Calculated properties

| crystal | case | method | remark | initial-state In 1s binding-energy shift (relative to its element's mean in the defect-free film) [eV] | initial-state In 1s binding-energy shift (relative to the same atom without the defect) [eV] |
|---|---|---|---|---|---|
| amorphous oxide of In and Zn in the atomic ratio 2:1 | In atom (bonded to 5 O; to 6 O without the defect; 2.56 Å from the defect) at an O vacancy (charge 0; the missing O was bonded to 4 In; nearest metals In at 2.0 Å, In at 2.0 Å, In at 2.5 Å, In at 2.6 Å and In at 3.3 Å) | DFT (r2SCAN) | not checked against measurements; a learned potential made the glass; it may ionize in a larger cell; includes a lasting rearrangement of the glass; with the core hole its sign may differ | -0.07 | 0.37 |
| amorphous In-Ga oxide (In:Ga = 2:1) | In atom (bonded to 5 O; 3.74 Å from the defect) at an O vacancy holding one H (charge +1; as H on metal; the missing O was bonded to 2 In and 2 Ga; nearest metals Ga at 1.8 Å, In at 2.2 Å, Ga at 2.3 Å, In at 2.4 Å and Ga at 3.4 Å) | DFT (r2SCAN) | not checked against measurements; a learned potential made the glass; the structure isn't a minimum in HSE06; without the cell's charged background, about 0.2 eV higher per unit of positive charge; with the core hole its sign may differ | 0.15 | -0.01 |